{"compound": "cubic AlNiNb6", "space_group": "Pm-3, #200", "method": "anisotropic Eliashberg theory in PBEsol", "anisotropic Eliashberg T_c [K]": 23.7}
{"compound": "trigonal Sc5S4Cl2", "space_group": "P-3m1, #164", "method": "anisotropic Eliashberg theory in PBEsol", "anisotropic Eliashberg T_c [K]": 5.9}
{"compound": "HoS", "space_group": "Fm-3m", "method": "anisotropic Eliashberg theory in PBEsol", "anisotropic Eliashberg T_c [K]": 2.5}
{"compound": "hexagonal SnPb3", "space_group": "P63/m, #176", "method": "anisotropic Eliashberg theory in PBEsol", "remark": "relaxed again into space group P6_3/mmc", "anisotropic Eliashberg T_c [K]": 5.7}